DFT results

Crystal  Case  Method  Remark  SD over samples of E$_f$,min + E$_m$,LR, q = +1 [eV]
interstitial H in amorphous In-Ga-Zn oxide (In:Ga:Zn = 3:1:2)  Fermi level at the conduction band minimum, against ½H2  DD-PBE0  a learned potential made the glass; the activation energy is too high, to judge by measurements  0.13
H at an interstitial site in a-SnO$_2$  electron chemical potential at the CBM, ½H$_2$ as the reservoir  DFT-HSE06  a learned potential made the glass; the activation energy is too high, to judge by measurements on In-Ga-Zn oxides  0.15